r²SCAN+rVV10 predicts that the (100) surface of KAu2Bi4 (P42/mnm) has a workfunction of 3.29 eV.
r²SCAN gives the (121) surface plane of Cu2Ga3Mg (No. 71) a workfunction of 4.26 eV.
r²SCAN predicts that the (100) surface of Zr3Ru4In (Im-3m) has a workfunction of 3.80 eV.
r²SCAN+rVV10 predicts that the (100) surface of K5Bi4 (C2/m) has a workfunction of 2.16 eV.
r²SCAN+rVV10 gives the (010) surface plane of Ca2IrLa (No. 63) a workfunction of 2.92 eV.
r²SCAN+rVV10 predicts that the (11-20) surface of Zr5CuSb3 (P63/mcm) has a workfunction of 4.09 eV.
r²SCAN gives the (10-14) surface plane of Bi10Te3 (No. 166) a workfunction of 4.10 eV.
r²SCAN gives the (21-30) surface of Zr2PtAl3 (P63/mmc) a workfunction of 3.93 eV.
r²SCAN predicts that the (10-12) surface plane of HgLi4Mg (No. 164) has a workfunction of 2.86 eV.
r²SCAN predicts that the (10-12) surface plane of AsLaNi (No. 194) (nonmagnetic calculation) has a workfunction of 3.29 eV.
r²SCAN gives the (118) surface of Nb2W3 (I4/mmm) a workfunction of 3.92 eV.
r²SCAN predicts that the (103) surface plane of AuHf2 (No. 139) has a workfunction of 4.12 eV.
r²SCAN predicts that the (112) surface plane of Ca5Zn3 (No. 140) has a workfunction of 2.74 eV.
r²SCAN gives the (10-11) surface of Hf2SiC (P63/mmc) a workfunction of 3.92 eV.
r²SCAN gives the (110) surface plane of AuIn3Mg6 (No. 123) a workfunction of 3.96 eV.
r²SCAN predicts that the (101) surface plane of Ba3InN (No. 127) has a workfunction of 2.24 eV.
r²SCAN+rVV10 predicts that the (010) surface plane of Ag2Bi2Ca (No. 63) has a workfunction of 4.19 eV.
r²SCAN predicts that the (301) surface plane of InNd2Ni2 (No. 127) (nonmagnetic calculation) has a workfunction of 3.14 eV.
r²SCAN predicts that the (001) surface plane of HfNTa (No. 129) has a workfunction of 2.96 eV.
GGA-PBEsol gives the (210) surface plane of NiPSc (No. 62) (nonmagnetic calculation) a workfunction of 3.87 eV.
r²SCAN+rVV10 gives the (11-20) surface plane of Pd4Zr3 (No. 148) a workfunction of 4.04 eV.
r²SCAN predicts that the (112) surface of ThAuAl2 (Cmcm) has a workfunction of 3.85 eV.
r²SCAN gives the (001) surface of NbMoB (Cmcm) a workfunction of 3.76 eV.
r²SCAN gives the (102) surface of LaPd2In2 (P21/m) a workfunction of 3.74 eV.